Simulation summary

Task: estimate the DFT (r2SCAN) result for neutral Sb on the Rh site (11-fold site) in SrRh6SbAs3 [P-6m2, No. 187] (33-atom cell).
Answer: density of states within about 0.4 eV of the Fermi energy 0.492 states/eV per atom

Task: estimate the DFT (r2SCAN) result for Ag substituting for Cu (next to 8 Cu and 4 Rh) in RhNiCu6 [P4/mmm] (1 in 24).
Answer: density of states within about 0.4 eV of the Fermi energy 0.735 states/eV per atom

Task: estimate the optB88-vdW+U result for CrSnO2 [R-3m].
Answer: density of states within about 0.4 eV of the Fermi energy 0.118 states/eV per atom, near-E_F spin polarization 0.50 % and largest local spin magnetic moment μ_spin 3.019 Bohr magnetons

Q: What does SCAN give for an I-on-Te substitution (next to 3 Mo) in TiMoSe2Te2 [P3m1, No. 156] (25% I)?
A: The density of states within about 0.4 eV of the Fermi energy is 0.595 states/eV per atom.

Q: What does hybrid DFT (HSE06) give for Hf3MnN [Cmcm, No. 63]?
A: The density of states within about 0.4 eV of the Fermi energy is 0.523 states/eV per atom.

Q: What does hybrid DFT (HSE06) give for Ba4ScPb3O12 [Im-3m, No. 229]?
A: The density of states within about 0.4 eV of the Fermi energy is 0.483 states/eV per atom.

Q: What does DFT-PBEsol give for an In-on-Zn substitution in Mn3Pd4Zn [I4/mmm, No. 139] (1 in 4)?
A: The density of states within about 0.4 eV of the Fermi energy is 0.387 states/eV per atom, the near-E_F spin polarization is 4.05 %, the net spin magnetization integrated over the cell is 0.467 Bohr magnetons and the largest local spin magnetic moment μ_spin is 3.905 Bohr magnetons.

Q: What does rMS-RPBEl give for a neutral Sb-site vacancy in Sr4Sb3 [I-43d, No. 220] (28-atom cell)?
A: The density of states within about 0.4 eV of the Fermi energy is 0.457 states/eV per atom.